[harmonic transition-state theory on r2SCAN+rVV10//rev-vdW-DF2] CHNC(CH3)NCH(a) → CHNC(CH3)NC(a) + H(a) on RuAl(110)-Al/Ru (remark: the same calculation in rev-vdW-DF2 missed its lab check on barriers; the slab's lower magnetic state isn't used): log10 of the forward rate constant in s⁻¹ (200 °C) = 10.5, log10 of the forward rate constant in s⁻¹ (300 °C) = 11.0, log10 of the forward rate constant in s⁻¹ (400 °C) = 11.4, log10 of the backward rate constant in s⁻¹ (300 °C, per site at unit coverages) = 3.7
[r2SCAN] cubic RuTi in Pm-3m, Ag_Ti: Bader charge of Ag = -0.37 e, magnetic moment of Ag = 0 μB, relaxation volume = 1.9 Å³, shortest Ag-Ru distance = 2.75 Å, shortest Ag-Ti distance = 2.99 Å
[rev-vdW-DF2] H adatom on Si-terminated RhSi(011) (MnP type, b < a < c setting) with 8.8 Cl nm⁻² preadsorbed, slab cell with a surface area of 1.58 nm²: net Bader charge on the adsorbate = -0.04 e, work function change on adsorption = -0.02 eV, highest harmonic wavenumber of the adsorbate = 1933 cm-1
[r2SCAN+rVV10] pristine Cu(111) surface, reaction C5H5* → C5H4* + H* (ligand's decomposition on a metal; following CpH → C5H5* + H), in-plane supercell area 0.88 nm²: C-H distance at the transition state (a bond that the reaction breaks) = 1.77 Å, lower bound on the transition state's imaginary frequency = 1114 cm-1